ωB97M-V/C-PCM//B3LYP-D4 predicts that the aqueous oxidation of the Si-Si bond of SiH2(SiH3)-SiH3 (a cluster model of silicon) by HO2⁻ (6 further explicit waters, etchant at 1 mol/L, multistep oxidation) (remark: this method missed its lab check; the change with temperature is unreliable) has a log10 k (Eyring, per bond, k in s⁻¹, 80 °C, 1 M etchant) of 3.4.
PBEsol gives the band of the antisymmetric C-H stretch of CH2 bonded to C and Zn (one mode per cell) at the reacting site after the step O-SiMe3* + ZnEt2 → O-ZnEt* + SiMe3Et (earlier: SiMe3(NMe2) binds at O-H and loses NMe2 as HNMe2) on Q³ α-cristobalite SiO2(101) surface (4.9 SiOH nm⁻²) (cell area 1.6 nm²) (remark: not checked against measurements; the product may have lower forms; rough, from few k-points) an IR band intensity per simulation cell (sum over both field directions parallel to the surface) of 7.9 km/mol.
ωB97M-V/SMD//B3LYP-D4 predicts that the edge-site SiH2-Si bond of a Si10 cluster model of H-terminated Si(100), oxidized in water by a H2O2 + NH3 mixture (1 mol dm⁻³ preassociated etchant, 3 further water molecules treated explicitly, oxidation in more than one elementary step) (remark: this method missed its lab check) has an electronic energy of the entrance-channel complex relative to the separated-reactant asymptote of -27.4 kJ mol⁻¹, an electronic energy of the first transition state (Si-O bond formation) relative to the separated reactants of 1.7 kJ mol⁻¹, an electronic energy of the intermediate (IM, adduct) relative to the separated-reactant asymptote of -15.5 kJ mol⁻¹, a ΔEel of the second saddle point vs. separated reactants, Si-O forms, Si-Si breaks, O-O breaks and H transfer of 16.5 kJ mol⁻¹ and an electronic energy of the product complex relative to the isolated reactants of -498.8 kJ mol⁻¹.
r2SCAN+rVV10 gives NaCl-type GaN with 4.17% Li and 4.17% P substitution on the cation sublattice (relaxed lattice parameters and positions (zero stress), one Ga44Li2P2N48 SQS, no configurational averaging) an effective coordination number of nitrogen of 5.4 and a mean bond distance of N to its bonded neighbours of 2.065 angstrom.